Calculated properties

- Ca₄MgSn₃ in I4/mcm: r2SCAN meta-GGA mean atoms-in-molecules (AIM) basin volume for Ca 16.0 Å³, mean atoms-in-molecules (AIM) basin volume for Mg 9.2 Å³, mean atoms-in-molecules (AIM) basin volume for Sn 51.7 Å³
- CaZnAl in Pnma: r2SCAN meta-GGA mean atoms-in-molecules (AIM) basin volume for Ca 14.6 Å³, mean atoms-in-molecules (AIM) basin volume for Zn 27.4 Å³, mean atoms-in-molecules (AIM) basin volume for Al 22.2 Å³
- La₆Cu₈P₈O₃ in C222: r2SCAN meta-GGA mean atoms-in-molecules (AIM) basin volume for La 20.5 Å³, mean atoms-in-molecules (AIM) basin volume for Cu 12.5 Å³, mean atoms-in-molecules (AIM) basin volume for P 20.6 Å³, mean atoms-in-molecules (AIM) basin volume for O 13.6 Å³
- KFeSe₂ in C2/c: r2SCAN+rVV10 mean atoms-in-molecules (AIM) basin volume for K 22.0 Å³, mean atoms-in-molecules (AIM) basin volume for Fe 12.8 Å³, mean atoms-in-molecules (AIM) basin volume for Se 36.7 Å³
- Sr2Pt6SiB in R-3m: r2SCAN meta-GGA mean atoms-in-molecules (AIM) basin volume for Sr 16.9 Å³, mean atoms-in-molecules (AIM) basin volume for Pt 21.6 Å³, mean atoms-in-molecules (AIM) basin volume for Si 11.3 Å³, mean atoms-in-molecules (AIM) basin volume for B 6.0 Å³
- YAgSn₂ in P4/mmm: r2SCAN meta-GGA mean atoms-in-molecules (AIM) basin volume for Y 16.3 Å³, mean atoms-in-molecules (AIM) basin volume for Ag 22.4 Å³, mean atoms-in-molecules (AIM) basin volume for Sn 27.6 Å³
- Li₂CdSiO₄ in Pmn2₁: r2SCAN meta-GGA mean atoms-in-molecules (AIM) basin volume for Li 3.0 Å³, mean atoms-in-molecules (AIM) basin volume for Cd 16.1 Å³, mean atoms-in-molecules (AIM) basin volume for Si 2.8 Å³, mean atoms-in-molecules (AIM) basin volume for O 15.6 Å³
- LaCu₄Ge₂ in Cmmm: r2SCAN meta-GGA mean atoms-in-molecules (AIM) basin volume for La 21.4 Å³, mean atoms-in-molecules (AIM) basin volume for Cu 13.7 Å³, mean atoms-in-molecules (AIM) basin volume for Ge 19.0 Å³